DFT results

formula	system	theory	remark	result
gas-phase electron–SiF₃O collision process yielding the SiOF₂⁺ fragment ion, a neutral F atom and 2 free electrons	-	ωB97M-V//ωB97X-D3(BJ)	not checked against measurements	thermochemical threshold energy at 0 K 15.74 eV
substitutional N at the O site in amorphous InGaZnO₄ quenched at 270 K/ps	in place of O that was bonded to Zn at 2.00 and 2.00 Å, In at 2.09 Å and Ga at 2.26 Å, Fermi energy at the conduction band edge, with respect to ½N₂ and ½O₂	HSE06 (relaxed in HSE06)	a learned potential made the glass; not checked against measurements, and a related check on crystals missed; one site in one model	formation energy (charge 0) 4.35 eV; formation energy (charge -1) 3.85 eV
dissociation of adsorbed N₂H₄ into 2 adsorbed NH₂ on Ir(111) with 3.9 preadsorbed NH per nm²	surface cell area 1.03 nm²	harmonic transition-state theory on r2SCAN+rVV10//rev-vdW-DF2	the same calculation in rev-vdW-DF2 missed its lab check on clean surfaces' barriers; the layer has a lower arrangement that the search missed; the search may have missed a lower arrangement of the layer; any barrier to entering the layer is left out	log10 of the reaction probability per collision from the gas (300 °C, if the layer doesn't block it) 0.0
gaseous TaCl4(dmp)	name: tetrachloro(3-dimethylaminopropyl)tantalum	r2SCAN-D4//ωB97X-D3(BJ)	not checked against measurements; the ion is at best metastable	adiabatic ionization energy 7.95 eV
freestanding (101)-oriented HfO₂ thin film 8 cation layers thick, cut from the ferroelectric orthorhombic Pca2_1 phase	polar along c, each face carrying 5 H₂O per 36 Å² surface cell	one-shot HSE06 on r2SCAN+rVV10 orbitals and geometries	not checked against measurements; it may have no barrier to the lower form; some molecules are loosely bound and turn easily; sensitive to the arrangement of H; only metastable; the k-mesh can miss a band edge	electron affinity (from the bulk band edge, polarization's positive face) 0.49 eV; electron affinity (from the bulk band edge, polarization's negative face) 3.51 eV
Nb-substituted 2H-WSe₂ (P63/mmc, 4.17% of W replaced, N_Nb = 6.7×10²⁰ cm⁻³)	bulk layered structure, periodically repeated neutral impurities, r2SCAN+rVV10 lattice of the pure host, spin-orbit coupling not included	HSE06 on r2SCAN+rVV10 geometries	this method missed its lab check	optical effective mass (undoped host with as many holes in rigid bands) 0.778 m_e; unscreened plasma energy (undoped host with as many holes in rigid bands) 1.09 eV
self-trapped holes (a peroxide at charge +2) in amorphous In-Ga oxide (In:Ga = 2:1)	on atoms within a few Å of an O site at the top of the valence band, originally bonded to Ga at 1.94 Å, In at 2.14 Å, In at 2.14 Å	HSE06	a learned potential made the glass; not checked against measurements, and a related check on crystals missed; a single hole may be bound too weakly; one site in one model	transition level below conduction band (+2/+1) 0.82 eV; transition level below conduction band (+1/0) 1.65 eV; transition level above valence band (+2/+1) 1.62 eV; transition level above valence band (+1/0) 0.79 eV
CH₃NCH + O → CH₃NC + OH reaction with all species adsorbed on Ru(0001)	-	optB88-vdW//rev-vdW-DF2	the same calculation in rev-vdW-DF2 missed its lab check	activation barrier from the separately adsorbed reactants 1.95 eV